Computed values

Task: estimate the r2SCAN on r2SCAN+rVV10 geometries result for reacted SiH3(NEt2) (split into C4H11NSi (on Ir and O), OH (with O from the slab, with no bond to the surface) and H (on Ir)) on O-covered Ir(111) (0.25 ML, fcc sites, 2×2) (adsorbate coverage of 0.98 per nm²) (remark: other products may be lower).
Answer: work function with the adsorbate 4.80 eV

Task: estimate the r2SCAN on r2SCAN+rVV10 geometries result for reacted SiH2(NEt2)2 (split into C8H20N2Si (on O and Ru) and 2 × H (on Ru)) on Ru(0001)-(2×2) with 0.25 ML of O in hcp sites (adsorbate coverage of 0.57 per nm²) (remark: other products may be lower).
Answer: work function with the adsorbate 4.36 eV